At the v2-sregTM level, tetragonal Pd2BaGeAs [I4/mmm] shows a theoretical energy band gap of 0.0 eV.